Computed values

Q: What does RPBE give for a lone Ta adatom on W-terminated WC(0001) with nothing else adsorbed (remark: the same calculation in r2SCAN+rVV10 missed its lab check on barriers)?
A: The adatom migration barrier for hopping in the most favorable direction is 0.377 eV.

Q: What does HSE06 ΔSCF on HSE06+D3(BJ) geometries give for an O atom (bonded to 3 Hf at 2.07 to 2.19 Å; 4.1 Å from the defect's centre; 3.0 Å into the amorphous HfO2 from the interface) at an O vacancy (charge +2; 1.5 Å into the amorphous HfO2 from the interface) in a stack of a-HfO2 on monolayer WSe2 (remark: atoms' shifts narrowly missed their lab check; one small model of the interface; includes a wider rearrangement of the stack)?
A: The O 1s core-electron binding energy shift (ΔCEBE), zeroed at the interior average of the amorphous HfO2 film without the defect is 0.15 eV.